With PBE, we obtain for Li4AgBr5 in I4/mmm a length of lattice vector a of 3.974 Å, a c lattice constant of 28.13 Å, a theoretical density of 4.002 g cm⁻³, a mean nearest-neighbour distance of 2.734 Å, a distance from bromine to the closest atom in its first coordination shell of 2.714 Å and a largest Br–ligand distance in the first coordination shell of 2.963 Å.

Calculations on La2MnCoSi2 in P-4m2 (ε_[110] = +3.6%, uniaxial) with PBEsol yield a length of lattice vector a of 4.130 Å, a c lattice constant of 6.912 Å, a theoretical density of 6.313 g cm⁻³, a mean nearest-neighbour distance of 2.561 Å, a distance from silicon to the closest atom in its first coordination shell of 2.346 Å and a largest Si–ligand distance in the first coordination shell of 2.346 Å.

With PBEsol, we obtain for Hg3STe2 in P3m1 (ε_[0001] = +1.5%, uniaxial) a length of lattice vector a of 4.443 Å, a c lattice constant of 11.11 Å, a theoretical density of 7.773 g cm⁻³, a mean nearest-neighbour distance of 2.689 Å, a distance from sulfur to the closest atom in its first coordination shell of 2.544 Å and a largest S–ligand distance in the first coordination shell of 2.659 Å.

With PBE, we obtain for MgZn2N2 in P-3m1 a length of lattice vector a of 3.342 Å, a c lattice constant of 5.826 Å, a theoretical density of 5.394 g cm⁻³ and a mean nearest-neighbour distance of 2.104 Å.

Calculations on ordered Ga0.75Al0.25N in Cm (Cm chemical order, 33% hetero-pairs) with PBE yield a length of lattice vector a of 10.58 Å, a b of 3.191 Å, a c lattice constant of 11.05 Å, a theoretical density of 5.283 g cm⁻³, a mean nearest-neighbour distance of 1.938 Å and a lattice angle β of the conventional cell of 100.1 degrees.

Calculations on OsTcO6 in P4/mmm with PBEsol yield a length of lattice vector a of 5.278 Å, a c lattice constant of 3.726 Å, a theoretical density of 6.146 g cm⁻³, a mean nearest-neighbour distance of 1.864 Å, a distance from technetium to the closest atom in its first coordination shell of 1.863 Å and a largest Tc–ligand distance in the first coordination shell of 1.868 Å.

Calculations on NbMoN2 in P-3m1 with PBEsol yield a length of lattice vector a of 2.864 Å, a c lattice constant of 5.710 Å, a theoretical density of 8.881 g cm⁻³, a mean nearest-neighbour distance of 2.176 Å, a distance from molybdenum to the closest atom in its first coordination shell of 2.167 Å and a largest Mo–ligand distance in the first coordination shell of 2.167 Å.

With PBE, we obtain for In4AlAs2Sb3 in R3m a length of lattice vector a of 4.508 Å, a c lattice constant of 55.26 Å, a theoretical density of 5.130 g cm⁻³ and a mean nearest-neighbour distance of 2.708 Å.

Calculations on AlB5P6 in Cm (ε_[100] = +1.6%, uniaxial) with PBE yield a length of lattice vector a of 5.870 Å, a b of 9.986 Å, a c lattice constant of 5.775 Å, a theoretical density of 2.785 g cm⁻³, a mean nearest-neighbour distance of 2.007 Å and a distance from phosphorus to the closest atom in its first coordination shell of 1.960 Å.

Calculations on Co2TiAl4 in Cm (ε_[001] = -2.25%, uniaxial) with r2SCAN yield a length of lattice vector a of 9.228 Å, a b of 2.876 Å, a c lattice constant of 6.973 Å, a theoretical density of 4.920 g cm⁻³, a mean nearest-neighbour distance of 2.485 Å and a distance from cobalt to the closest atom in its first coordination shell of 2.435 Å.

With PBE, we obtain for HfMoCo2Si2 in Pmc21 ((001) in-plane biaxial strain of +0.75%) a length of lattice vector a of 3.715 Å, a b of 7.101 Å, a c lattice constant of 6.179 Å, a theoretical density of 9.138 g cm⁻³, a mean nearest-neighbour distance of 2.396 Å and a distance from silicon to the closest atom in its first coordination shell of 2.255 Å.

With PBEsol, we obtain for Ta2PdCoSi4 in Pm (at 3 GPa) a length of lattice vector a of 4.705 Å, a b of 3.776 Å, a c lattice constant of 6.261 Å, a theoretical density of 9.557 g cm⁻³, a mean nearest-neighbour distance of 2.439 Å and an average distance from the Ta site to its 7 nearest neighbors of 2.571 Å.

With PBE, we obtain for SnGe2SiO8 in Pmmm a length of lattice vector a of 2.945 Å, a b of 6.338 Å, a c lattice constant of 6.456 Å, a theoretical density of 5.789 g cm⁻³, a mean nearest-neighbour distance of 1.879 Å and a distance from silicon to the closest atom in its first coordination shell of 1.780 Å.

Calculations on SrZn2N2 in P2/m with r2SCAN yield a length of lattice vector a of 4.073 Å, a b of 3.398 Å, a c lattice constant of 5.607 Å, a theoretical density of 5.509 g cm⁻³, a mean nearest-neighbour distance of 2.094 Å and a lattice angle β of the conventional cell of 106.9 degrees.

With r2SCAN, we obtain for Na4CuPdF8 in P-1 a length of lattice vector a of 3.289 Å, a b of 5.743 Å, a c lattice constant of 9.311 Å, a theoretical density of 3.920 g cm⁻³, a mean nearest-neighbour distance of 2.031 Å and a distance from fluorine to the closest atom in its first coordination shell of 1.895 Å.

With PBEsol, we obtain for HfMn3Fe3Ge6 in P2 (ε_[100] = +2%, uniaxial) a length of lattice vector a of 5.066 Å, a b of 7.948 Å, a c lattice constant of 4.991 Å, a theoretical density of 9.043 g cm⁻³, a mean nearest-neighbour distance of 2.486 Å and a distance from germanium to the closest atom in its first coordination shell of 2.451 Å.